DFT results

r2SCAN+U run on ilmenite-type MnSnO₃ [R3̄] finished: formation energy = -1.98 eV/atom
r2SCAN+D3 run on Mg(OH)₂·H₂O [P1] finished: formation energy = -1.53 eV/atom
r2SCAN+rVV10 run on SrPdF₄ [I4/mcm] finished: formation energy = -2.86 eV/atom
r2SCAN run on Ca₂PdPt₂Be [P4₃2₁2] finished: formation energy = -0.83 eV/atom
PBE run on TiTaAlC [P6₃mc] finished: formation energy = -0.67 eV/atom
PBE run on Mn₂N [P4/nmm] finished: formation energy = -0.21 eV/atom
r2SCAN run on PaNpO₂F₆ [R3̄] finished: formation energy = -3.80 eV/atom
r2SCAN+rVV10 run on Na₃Sc₃Zr₂Se₁₀ [Cm] finished: formation energy = -1.72 eV/atom